Computed values

PET-MAD, by classical dynamics run on Na2ZnO2 [Pbcn, no. 60], element: Na, temperature: 600, vacancies: 2 finished: base-10 logarithm of the sodium ion conductivity (or its upper limit) at 600 K with 2% vacancies on the sodium sublattice from molecular dynamics using a universal machine-learning potential = -0.16 S/cm, Na diffusion activation energy E_a (2% of Na sites vacant, MD with a universal MLIP) = 0.05 eV